DFT results

Crystal, Case, Method, Remark, Electronic energy of the product complex relative to the isolated reactants [kJ/mol]
"Si-Si scission of SiH(OH)-SiH2 in the ring SiH(OH)(SiH2)5 by HF2⁻, aqueous phase, a-Si cluster model", "3 additional explicit H₂O, etchant at 1 mol L⁻¹, associative reaction path", ωB97M-V/SMD//B3LYP-D4, this method missed its lab check, -160.8
HF attack on an In(OH)2(H2O)-AsH2 cluster representing InAs with In–As bond rupture in aqueous medium, "etchant at 1 mol/L, no additional explicit waters, path with prior binding of the new group to the metal", ωB97M-V/SMD//B3LYP-D4, this method missed its lab check; includes the metal's uptake of water; the metal may hold too few waters, -8.3
Si-N cleavage by F⁻(aq) + NH4⁺(aq) in Si(OH)3-NHSi(OH)3 (SiN cluster model), "reactants plus 3 explicit H2O, preformed etchant complex conc. 1 M, associative mechanism", ωB97M-V/SMD//B3LYP-D4, this method missed its lab check, -94.0
"aqueous Si–O hydrolysis (cluster: SiF3-OSiH3, model for: SiO2, reagent: H2O, assisting species: H3PO4)", "3 additional explicit H₂O, etchant at 1 mol L⁻¹, associative reaction path", ωB97M-V/SMD//B3LYP-D4, this method missed its lab check, -32.5
"Si(GeH3)(OH)F–GeH3 + H2O (aqueous Si–Ge cleavage, SiGe cluster model)", "associative pathway in pure water, 3 extra explicit H2O", ωB97M-V/SMD//B3LYP-D4, this method missed its lab check, -125.4
the aqueous cleavage of the Ge-Si bond of Ge(SiH3)(OH)2-SiH3 (a cluster model of SiGe) by water, "4 further explicit waters, in pure water, associative path", ωB97M-V/SMD//B3LYP-D4, this method missed its lab check, -59.4
the aqueous cleavage of the Si-N bond of Si(OH)3-NHSi(NH2)3 (a cluster model of silicon nitride) by HF with H3O⁺, "3 further explicit waters, etchant at 1 mol/L, its parts already together, associative path", ωB97M-V/SMD//B3LYP-D4, this method missed its lab check, -164.2
aqueous-phase B–O bond scission by H2O in the B(OH)2–OSi(OH)3 cluster model of borosilicate glass, "associative pathway in pure water, 4 extra explicit H2O", ωB97M-V/SMD//B3LYP-D4, this method missed its lab check, -55.3
Ge-Ge bond oxidation of GeH(OH)2-GeH3 (germanium cluster model) by H2O2 with HF in aqueous solution, "3 additional explicit water molecules, 1 M preassociated etchant, stepwise oxidation", ωB97M-V/SMD//B3LYP-D4, this method missed its lab check, -423.1
aqueous cleavage of the Si-O bond of Si(OH)F2-OH by HF2⁻ with NH4⁺, "reactants plus 3 explicit H2O, preformed etchant complex conc. 1 M, associative mechanism", ωB97M-V/SMD//B3LYP-D4, this method missed its lab check, -89.3
Si-Ge bond breaking by OH⁻(aq) in SiGe modeled as a Si(OH)2F-GeH3 cluster, "3 additional explicit H₂O, etchant at 1 mol L⁻¹, associative reaction path", ωB97M-V/SMD//B3LYP-D4, this method missed its lab check, -181.8
HF2⁻-mediated Sn–O bond breaking with NH4⁺ participation in the SnO2 model compound Sn(OH)3-OSn(OH)3 in water, "3 additional explicit water molecules, 1 M preassociated etchant, incoming ligand binds to the metal first", ωB97M-V/SMD//B3LYP-D4, "this method missed its lab check; includes the metal's uptake of water; the metal may hold too few waters; forms with a further bridge, which can be much lower, were left out", -208.1